First-principles data

Si3≡C• dangling bond near the SiO2/4H-SiC polar-face interfaces, model 2, 0.8 Å into the 4H-SiC from interface 2, the C face, (000-1), of 4H-SiC against SiO2, total charge 0, reaction: C• + H2 → C-H + H by RPBE (remark: one path at one site in one model; the same calculation in HSE06 missed its lab check) -> energy change from the isolated neutral dangling bond and gaseous H2 to the final state 1.27 eV, reaction energy at infinite separation of reactants and products 0.39 eV
hydroxylated Al2O3(0001) of the α phase, with 15.3 bridging OH groups per nm², reaction O-H* + (O)2Si(OEt)2* → (O)3Si(OEt)* + EtOH (later ligand exchange; following O-H* + Si(OEt)4 → O-Si(OEt)3* + EtOH and then O-H* + O-Si(OEt)3* → (O)2Si(OEt)2* + EtOH; the grafted Si is bonded to two O of the surface), simulation box cross-sectional area: 1.37 nm2 by transition-state theory on r²SCAN+rVV10 (remark: this method missed its lab check on barriers) -> log₁₀(k/s⁻¹) for barrier crossing at 100 °C -2.0, log₁₀(k/s⁻¹) for barrier crossing at 200 °C 1.2, log₁₀(k/s⁻¹) for barrier crossing at 300 °C 3.2, log₁₀(k/s⁻¹) for barrier crossing at 400 °C 4.7
the reaction Mo(acac)3* → Mo(acac)2* + acac* on Mo(110) precovered with 9.1 H per nm², 1.75 nm² cell, acac: acetylacetonate by rev-vdW-DF2 (remark: this method missed its lab check on clean surfaces' barriers) -> forward barrier Ea,fwd, referenced to the adsorbed reactant 0.45 eV, ETS relative to the gas-phase reactant -5.03 eV
Σ73 (11 -3 4)[11-2] symmetric tilt grain boundary in bcc Ta by PBEsol + Landauer transport (remark: the same calculation in r2SCAN missed its lab check; may include another fault beside the boundary; a lower structure may exist; may depend on the cell's size) -> RA product 0.887 fΩ m², mean electron reflectivity 61.4 %, G/A (Landauer) 0.6920 ×10¹⁵ S/m²
non-crystalline In–Ga–Zn oxide with [In]:[Ga]:[Zn] = 2:1:2, Zn atom (neighbours O at 1.90, 1.92 and 1.95 Å; nearest metal Ga at 2.88 Å; 1.6 Å from the defect) at an O vacancy with one H 3.8 Å away (charge 0; as H on metal; the missing O was bonded to 2 In and 1 Zn; the metals nearest to the vacant site are Zn at 1.6 Å, Ga at 1.8 Å, Zn at 2.2 Å, Zn at 3.1 Å and In at 3.1 Å) by LAK on r²SCAN geometries (remark: not checked against measurements; a learned potential made the glass; the isotropic part lacks core polarization; this form is never the stable one in HSE06) -> isotropic part of the ⁶⁷Zn hyperfine interaction 88.0 MHz, smallest-magnitude principal component of the zinc-67 hyperfine interaction 77.0 MHz, principal ⁶⁷Zn HFCC (middle in magnitude) 80.0 MHz, ⁶⁷Zn HFC tensor principal value of greatest magnitude 108 MHz
Si(110) with a monolayer of F (one on each outermost Si atom), etch step (*Si)(*SiF)2SiF + H(g) → Si-H-Si, with the radical bridging the two atoms whose bond has parted (H• breaking the Si-Si chain bond), simulation box with 1.25 nm² in-plane area by rev-vdW-DF2//r²SCAN+rVV10 (remark: not checked against measurements) -> ΔE_rxn from isolated reactants to product -0.54 eV
methyl-terminated OSG (SiCOH) with Me/Si ≈ 0.33 (Si30C10O55H30 cell), reaction Si-CH3 + HBr → Si-Br + CH4 of one molecule with one Si-CH3 bond, molecule alongside but not yet reacted, at one 1.83 Å bond between the attacked Si (bonded to 3 O, 1 C) and the leaving C (bonded to 3 H, 1 Si, at 110°, 110° and 112° to the bond), selected for its low transition state by r²SCAN+rVV10 (remark: the glass is a bond-switching model) -> Bader charge on Si at the site of attack 3.16 e, Bader charge of the leaving carbon -0.76 e, Bader charge of the molecule-derived Br -0.20 e, AIM charge on the hydrogen atom being transferred 0.19 e
a-In-Ga-O (cation ratio In:Ga = 1:5), O atom (bonded to 2 In and 1 Ga at 1.80 to 2.15 Å), quenched sample no. 3, free of defects by r²SCAN with semicore states (remark: such values missed their lab check; a learned potential made the glass) -> ¹⁷O quadrupole coupling constant (C_Q) 5.14 MHz
the reaction Ir(CH2CHCHCH)(Cp)* → Ir(Cp)* + CH2CHCHCH* on Ir(100) by optB88-vdW//rev-vdW-DF2 (remark: the same calculation in rev-vdW-DF2 missed its lab check) -> forward barrier Ea,fwd, referenced to the adsorbed reactant 0.36 eV
gaseous Ir(CO)(CNMe), name: carbonyl(methyl isocyanide)iridium by G0W0@ωB97X-D3(BJ)//ωB97X-D3(BJ) (remark: not checked against measurements) -> IE of occupied level 13, numbered from the top with degenerate levels merged 19.1 eV, IE of occupied level 14, numbered from the top with degenerate levels merged 25.6 eV, IE of occupied level 15, numbered from the top with degenerate levels merged 30.5 eV, IE of occupied level 16, numbered from the top with degenerate levels merged 34.1 eV
β-phase Si3N4(0001) functionalized with 6.0 OH nm⁻² and 6.0 NH nm⁻², one impact of a neutral 25 eV Ar atom, impinging along the normal, lateral distances 1.51 Å to H raised 1.1 Å above the top and 0.44 Å to H raised 0.5 Å above the top, 0 K slab, depths referenced to the host's top atom (positive below, negative above) by r²SCAN molecular dynamics (remark: one trajectory, not a mean) -> nearest-neighbor distance of the projectile at t = 1.2 fs 2.98 angstrom, nearest-neighbor distance of the projectile at t = 7.1 fs 2.44 angstrom, nearest-neighbor distance of the projectile at t = 13 fs 1.95 angstrom, nearest-neighbor distance of the projectile at t = 19 fs 1.60 angstrom, nearest-neighbor distance of the projectile at t = 24.9 fs 1.78 angstrom, nearest-neighbor distance of the projectile at t = 26.6 fs 1.78 angstrom
reaction Ni(CH2CHCH2)(Cp)* → Ni(Cp)* + CH2CHCH2* on Al-terminated Ni2Al3(10-11) by harmonic transition-state theory on RPBE//rev-vdW-DF2 -> base-10 logarithm of the forward reaction rate constant in s⁻¹ at 200 °C 6.0, base-10 logarithm of the forward reaction rate constant in s⁻¹ at 300 °C 7.2, base-10 logarithm of the forward reaction rate constant in s⁻¹ at 400 °C 8.0, log10 of the site-normalized backward rate constant in s⁻¹ at unit coverages, 300 °C -19.4, log10 γ at 300 °C, γ = reaction probability per gas-surface collision -7.1